DFT results

TiCpCl3 adsorbed on Al-terminated Al3Ti(110) precovered with 17.9 Ti per nm², 1.4 nm² surface supercell / rev-vdW-DF2 (remark: the surface itself rearranges; the program warned about an electronic state; the layer rearranges into a lower form than its reference; an adsorbed state may be short-lived; it may split as it lands) / work function change on adsorption -0.07 eV / highest harmonic wavenumber of the adsorbate 3151 cm-1
AlI3 adsorbed on Al-terminated θ-CuAl2(001) precovered with 2.2 acac per nm², 1.83 nm² cell, acac: acetylacetonate / rev-vdW-DF2 (remark: the layer rearranges into a higher form than its reference, and a lower one may exist; the layer has a lower arrangement that the search missed) / work function change on adsorption 0.35 eV / highest harmonic wavenumber of the adsorbate 320 cm-1